Relaxed structures from a DFT study of the aqueous cleavage of the Zn-O bond of Zn(OH)(H2O)2-OIn(OH)2(H2O) (a cluster model of an oxide of In, Ga, Zn or Sn, such as IGZO or ITO) by HF2⁻; 3 further explicit waters

They can include metastable forms and fragments. Learned potentials proposed many of the starting structures.

An intermediate (2 F, 16 H, 1 In, 10 O and 1 Zn atoms, charge -1, singlet), relaxed in B3LYP-D4 in a continuum of water:
30
pbc="F F F"
O -0.31 -0.057 2.783
In 0.113 0.92 0.948
O 1.064 2.574 1.835
O 1.964 -0.388 0.64
O 0.549 1.46 -1.109
Zn 0.531 0.021 -2.497
O 0.106 -3.06 0.004
O -1.884 2.061 0.774
O 1.132 -2.238 2.505
F 1.015 0.572 -4.257
F -1.434 -0.358 -2.476
O 1.496 -1.472 -1.679
O -1.267 -0.729 0.135
O -2.794 1.789 -1.727
H 0.021 0.489 3.512
H 1.437 3.134 1.138
H 1.906 -1.118 1.298
H 0.682 -2.585 -0.655
H 0.557 -1.442 2.744
H 2.231 -1.8 -2.215
H -2.239 2.015 -0.162
H 1.597 -2.503 3.312
H 0.564 -2.964 0.863
H -0.037 2.185 -1.374
H -1.454 -0.602 -0.83
H 1.893 -0.837 -0.268
H -0.834 -1.625 0.175
H -1.76 3.004 0.967
H -2.555 2.538 -2.294
H -2.29 1.016 -2.089

An intermediate (2 F, 16 H, 1 In, 10 O and 1 Zn atoms, charge -1, singlet), relaxed in B3LYP-D4 in a continuum of water:
30
pbc="F F F"
O -0.452 3.499 0.107
In -0.22 1.452 -0.338
O -0.819 1.366 -2.397
O 1.893 1.473 -0.79
O -0.515 -0.692 -0.355
Zn 0.818 -1.828 -1.285
O 0.352 -0.817 -3.155
O -2.413 1.38 0.494
O 1.369 -2.716 0.713
F 0.663 -3.583 -2.035
F -0.175 -1.375 2.334
O -2.671 -0.581 2.33
O 0.429 1.096 1.915
O 2.645 -0.872 -1.311
H 0.336 3.968 -0.204
H -0.515 2.155 -2.869
H -0.274 -1.329 -3.688
H 2.382 1.827 -0.033
H -0.125 0.06 -2.93
H -2.648 2.223 0.911
H -2.534 0.684 1.201
H -0.575 -1.005 0.566
H 0.81 -2.274 1.411
H 1.137 -3.656 0.747
H -2.911 -0.257 3.211
H -1.745 -0.933 2.42
H -0.088 1.647 2.523
H 0.232 0.147 2.172
H 2.402 0.121 -1.076
H 3.212 -1.185 -0.59

The products' complex (2 F, 16 H, 1 In, 10 O and 1 Zn atoms, charge -1, singlet), relaxed in B3LYP-D4 in a continuum of water:
30
pbc="F F F"
O -0.903 1.723 1.047
In -2.071 1.052 -0.554
O -1.978 -0.665 -1.742
O -3.068 -0.309 0.95
O -3.646 2.272 -1.099
Zn 0.307 -1.812 0.931
O -1.489 -2.177 1.554
O 4.031 -1.924 0.72
O 3.042 0.692 0.322
F 1.7 -3.078 1.345
F 1.623 0.604 -1.804
O -0.505 1.955 -1.989
O 0.376 -1.546 -1.078
O 0.857 -0.04 1.743
H -0.388 2.494 0.761
H -1.93 -0.406 -2.674
H -1.826 -3.017 1.21
H -2.43 -1.102 1.212
H -3.273 0.154 1.777
H 3.188 -2.377 0.96
H 3.768 -0.992 0.573
H -3.739 2.989 -0.454
H 3.491 1.542 0.438
H 2.544 0.742 -0.548
H -0.3 2.879 -1.774
H 0.374 1.449 -1.918
H -0.554 -1.283 -1.387
H 0.934 -0.76 -1.348
H 0.163 0.666 1.497
H 1.7 0.275 1.328

The reactants' complex (2 F, 16 H, 1 In, 10 O and 1 Zn atoms, charge -1, singlet), relaxed in B3LYP-D4 in a continuum of water:
30
pbc="F F F"
O 3.782 1.983 1.058
In 2.177 0.691 0.869
O 2.343 -1.403 1.002
O 1.14 0.827 2.743
O 0.345 1.318 -0.009
Zn -1.169 -0.079 -0.099
O -2.802 -1.458 -0.267
O -2.672 1.453 0.155
O -1.049 -0.358 2.016
F -4.758 0.053 0.122
F 1.118 -0.787 -2.707
O 2.907 0.414 -1.348
O -1.191 0.222 -2.267
O 0.146 -1.775 -0.464
H 3.737 2.408 1.928
H 3.066 -1.719 0.44
H -2.759 -2.168 0.39
H 1.625 0.354 3.435
H -3.666 -0.949 -0.09
H -2.667 2.081 -0.583
H -3.58 0.999 0.134
H 0.504 1.657 -0.902
H -0.195 0.073 2.379
H -0.988 -1.296 2.253
H 2.203 -0.04 -1.916
H 3.095 1.261 -1.782
H -1.865 -0.318 -2.707
H -0.305 -0.141 -2.572
H 0.945 -1.744 0.141
H 0.534 -1.558 -1.35
